When an H atom (neighbours Ga at 1.71 Å (which has 4 O), Ga at 1.87 Å (4 O); nearest O at 2.45 and 2.65 Å) at an O vacancy holding one H (charge -1; as H on metal; the missing O was bonded to 2 In and 1 Ga; nearest metals Ga at 1.6 Å, In at 1.6 Å, In at 2.8 Å, Ga at 3.2 Å and Zn at 3.5 Å) in amorphous mixed oxide of indium, gallium and zinc in the atomic proportions 2:1:2 is calculated with HSE06 on r2SCAN geometries (remark: such values missed their lab check, which had only other elements; a learned potential made the glass; it may ionize in a larger cell; metals trap two of the electrons, and in HSE06 such forms are almost never as stable as charge +1), the ²H quadrupolar coupling constant (C_Q) is 0.072 MHz and the η (EFG) is 0.09.
When ZrCp(NMe2)3 adsorbed on bare bixbyite Y2O3(111) (coverage 0.52 per nm², intact) is calculated with r2SCAN+rVV10, the q_ads (Bader, net) is -0.19 e and the shift in the local vacuum level above the surface upon adsorption is -0.15 eV.